Computed values

- Sc3Os3Cu2Be in No. 44: DFT (r2SCAN) magnetic moment per atom 0.00 Bohr magnetons per atom
- barium aluminum tantalate in No. 225: DFT (PBE) calculated band gap E_g 3.64 eV
- TlLu(SeO4)2 in P-3m1: DFT (r2SCAN) density 5.11 g/cm³, energy of cohesion 4.32 eV per atom
- AgCu3I4 in No. 215: r²SCAN+rVV10 volume per atom 26.6 Å³ per atom
- nitratine (sodium nitrate) in No. 167: DFT (r2SCAN) high-frequency dielectric constant ε_∞ (r2SCAN) 2.21
- NaTl4Te2I in No. 140: r²SCAN+rVV10 volume per atom 32.6 Å³ per atom
- RaMn2As2 in No. 139: r²SCAN+rVV10 volume per atom 23.9 Å³ per atom
- CaIn4Cl6 in No. 128: r²SCAN+rVV10 density 3.84 g/cm³, formation energy with respect to competing phases 41 meV atom⁻¹, energy of cohesion 3.34 eV per atom
- zinc disulfate in No. 14, spin-restricted: DFT (r2SCAN) ΔE_f -1.42 eV per atom
- Sc2MnCo3 in R-3m, double counting: fixed, kelvin: 600: PBEsol+DMFT at 600 K with a fixed double counting magnetic-ion share of the DMFT DOS at the gap edge where that share is smaller (0 if gapless or if a wide band sets the gap) 0.0 %
- TaNb2MoS8 in No. 8: r²SCAN+rVV10 maximum local magnetic moment 0.23 Bohr magnetons, magnetisation μ_0M 0.05 T, magnitude of the spin polarization at the Fermi level 24 %, min(E_non-FM) − E_FM 0.0 meV per magnetic atom
- yttrium scandate in No. 73: hybrid DFT (HSE06) calculated band gap E_g 5.62 eV [lab value: YScO3 (amorphous): band gap = 6.0 eV (film)]